* orthorhombic ordered Ge₀.₅Si₀.₅O₂ (space group No. 65): rigid-ion Morse (force field) frequency of the lowest Γ-point optical mode (negative values denote imaginary frequencies) 189.0 cm⁻¹
* orthorhombic HfSnO₄ (space group No. 65): WC frequency of the lowest Γ-point optical mode (negative values denote imaginary frequencies) 100.2 cm⁻¹
* monoclinic TaNbCN (space group No. 8): MACE-MPA-0 (machine-learned potential) frequency of the lowest Γ-point optical mode (negative values denote imaginary frequencies) 98.22 cm⁻¹
* hexagonal Sc₂Co₂N₃Cl₃ (space group No. 187): SevenNet-l3i5 (machine-learned potential) (remark: not the ground state) frequency of the lowest Γ-point optical mode (negative values denote imaginary frequencies) -152.6 cm⁻¹
* orthorhombic Cu₃NbS₂Te₂ (space group No. 35): PET-OMat-S (machine-learned potential) frequency of the lowest Γ-point optical mode (negative values denote imaginary frequencies) 38.49 cm⁻¹
* spinel Y₂CdS₄ (space group No. 227): r²SCAN frequency of the lowest Γ-point optical mode (negative values denote imaginary frequencies) 60.63 cm⁻¹, average ε∞ 5.523, n_avg (long-wavelength limit, mean over directions) 2.350, birefringence (ne − no) 0.000
* rhombohedral ordered In₀.₈Al₀.₂As₀.₄Sb₀.₆ (space group No. 160): PET-OMAD-S (machine-learned potential) frequency of the lowest Γ-point optical mode (negative values denote imaginary frequencies) 26.70 cm⁻¹
* WO3 (space group Pm-3m): r²SCAN frequency of the lowest Γ-point optical mode (negative values denote imaginary frequencies) -324.5 cm⁻¹
* tetragonal Ti₂AgIn (space group No. 99), +2% [100] uniaxial strain: LDA frequency of the lowest Γ-point optical mode (negative values denote imaginary frequencies) 120.0 cm⁻¹
* cubic NiAl₂ (space group No. 225): LDA frequency of the lowest Γ-point optical mode (negative values denote imaginary frequencies) 283.8 cm⁻¹
* hexagonal boron phosphide (BP) (space group No. 187): GFN1-xTB (tight binding) frequency of the lowest Γ-point optical mode (negative values denote imaginary frequencies) -263.3 cm⁻¹
* Ca₃PCl₃ perovskite: GGA-PBEsol frequency of the lowest Γ-point optical mode (negative values denote imaginary frequencies) 67.82 cm⁻¹, average ε∞ 4.656, n_avg (long-wavelength limit, mean over directions) 2.158, birefringence (ne − no) 0.000
* titanium nitride (TiN), +0.75% (001) biaxial strain: GGA-PBE frequency of the lowest Γ-point optical mode (negative values denote imaginary frequencies) 483.6 cm⁻¹
* K4SnO4 (space group P-43m): GGA-PBEsol frequency of the lowest Γ-point optical mode (negative values denote imaginary frequencies) 27.46 cm⁻¹, average ε∞ 3.055, n_avg (long-wavelength limit, mean over directions) 1.748, birefringence (ne − no) 0.000
* CuAu-ordered In₀.₅Ga₀.₅Sb, -2.4% [100] uniaxial strain: GGA-PBEsol frequency of the lowest Γ-point optical mode (negative values denote imaginary frequencies) 39.81 cm⁻¹
* GaAl2N3 (space group I-4m2): GGA-PBEsol frequency of the lowest Γ-point optical mode (negative values denote imaginary frequencies) 211.3 cm⁻¹
* tetragonal PbGeSi₁₄ (space group No. 111): PET-OMAD-S (machine-learned potential) frequency of the lowest Γ-point optical mode (negative values denote imaginary frequencies) 58.23 cm⁻¹
* orthorhombic ordered SnS₀.₅Se₀.₅ (space group No. 31), external pressure of 4 GPa: rVV10 frequency of the lowest Γ-point optical mode (negative values denote imaginary frequencies) 34.11 cm⁻¹
* rhombohedral PbSiP₂ (space group No. 160), external pressure of 4 GPa: PET-OMAD-S+D3(BJ) (machine-learned potential) frequency of the lowest Γ-point optical mode (negative values denote imaginary frequencies) 30.57 cm⁻¹
* NiAs-type AlP (space group P63/mmc), -0.5% biaxial strain in the (0001) plane: PET-OMat-S (machine-learned potential) frequency of the lowest Γ-point optical mode (negative values denote imaginary frequencies) 171.0 cm⁻¹
* trigonal ordered Mg₀.₂₅Zn₀.₇₅O (space group No. 156), -2% [0001] uniaxial strain: GGA-PBE frequency of the lowest Γ-point optical mode (negative values denote imaginary frequencies) 71.11 cm⁻¹
* tetragonal tungsten diarsenide (WAs₂) (space group No. 139): GGA-PBE frequency of the lowest Γ-point optical mode (negative values denote imaginary frequencies) 108.4 cm⁻¹
* tetragonal ordered ZnTe₀.₅S₀.₅ (space group No. 115): PET-OMAD-S (machine-learned potential) frequency of the lowest Γ-point optical mode (negative values denote imaginary frequencies) 67.77 cm⁻¹
* TiSiO4 (space group F-43m): MACE-MPA-0+D3(BJ) (machine-learned potential) frequency of the lowest Γ-point optical mode (negative values denote imaginary frequencies) -76.33 cm⁻¹
* orthorhombic ordered In₀.₇₅Al₀.₂₅P₀.₅As₀.₅ (space group No. 25): r²SCAN frequency of the lowest Γ-point optical mode (negative values denote imaginary frequencies) 55.91 cm⁻¹
* wurtzite zinc selenide (space group No. 186): PBE+U frequency of the lowest Γ-point optical mode (negative values denote imaginary frequencies) 51.89 cm⁻¹
* InGaAl2N4 (space group P-42m), at 5 GPa: GGA-PBE frequency of the lowest Γ-point optical mode (negative values denote imaginary frequencies) 151.6 cm⁻¹
* monoclinic ordered YInAl₀.₅Ga₀.₅N₃ (space group No. 6): MACE-MPA-0+D3(BJ) (machine-learned potential) frequency of the lowest Γ-point optical mode (negative values denote imaginary frequencies) 62.31 cm⁻¹
* Zn2SeS (space group P-4m2), +2% biaxial strain in the (001) plane: GGA-PBEsol frequency of the lowest Γ-point optical mode (negative values denote imaginary frequencies) 80.72 cm⁻¹
* InGa3Al3Sb7 (space group Cm): PET-OMAD-S (machine-learned potential) frequency of the lowest Γ-point optical mode (negative values denote imaginary frequencies) 37.93 cm⁻¹
* tetragonal Sr₂PdCdO₄ (space group No. 123): SevenNet-0 (machine-learned potential) frequency of the lowest Γ-point optical mode (negative values denote imaginary frequencies) -93.06 cm⁻¹
* tetragonal Al₃NAs₂ (space group No. 119): r²SCAN frequency of the lowest Γ-point optical mode (negative values denote imaginary frequencies) 93.41 cm⁻¹